First-principles data

## orthorhombic Ga2AlNP2(100) surface in Imm2, thickness t = 3.6 Å
PW91 results
electron affinity: 4.0 eV

## tetragonal dibarium titanate(001) surface in I4/mmm, thickness t = 20.2 Å
GGA-PBEsol results
ionization potential: 3.3 eV

## rhombohedral SnCdTe2(11-20) surface in R-3m, thickness t = 6.5 Å
GGA-PBEsol results
work function: 4.6 eV

## face-centered cubic metallic silver, neutral V_Ag center, 27-atom host supercell, chemical potentials taken from the elemental phases
GGA-PBE results
remark: doubtful
formation energy: 0.7 eV
lab value: Ag (Fm-3m): vacancy formation energy 1.1 eV (monovacancy)

## rutile HfO2 in P42/mnm, (001) surface, 8.1 Å film
HSE06@PBE results
calculated band gap: 4.8 eV
lab value: bulk HfO2 (phase not stated): band gap 5.8 eV

## Sr2ZrTiO6 in I4/m, (100) surface, 5.7 Å film
SevenNet-0 (machine-learned potential) results
surface energy: 0.8 J/m2

## β-InGaO3(100) surface, thickness t = 12.7 Å
r²SCAN results
surface energy: 0.6 J/m2

## trigonal Ga3Al3As2PSb3 in P31m
PET-MAD-S 1.6+D3(BJ) (machine-learned potential) results
formation energy: -0.3 eV/atom